{"formula": "CH₃CH₂I* dissociation to CH₂CH₂I* and H* on the Ru(0001) surface with 1.9 preadsorbed EtCp ligands per nm²", "case": "slab area 1.59 × 10⁻¹⁴ cm² per cell", "xc": "optB88-vdW//rev-vdW-DF2", "remark": "the same calculation in rev-vdW-DF2 missed its lab check on clean surfaces' barriers; any barrier to entering the layer is left out; the saddle is mainly another motion than the bond's breaking; a reactant or product has no intact minimum; further bonds break past the saddle", "energy of the transition state relative to the gas-phase reactant [eV]": -1.21}
{"formula": "N₂(ads) → 2 N(ads) on Mo(110) with 10.7 preadsorbed F atoms per nm²", "case": "slab area 1.12 × 10⁻¹⁴ cm² per cell", "xc": "RPBE//rev-vdW-DF2", "remark": "the layer has a lower arrangement that the search missed; the layer rearranges into a higher form than its reference, and a lower one may exist; any barrier to entering the layer is left out", "energy of the transition state relative to the gas-phase reactant [eV]": 0.60}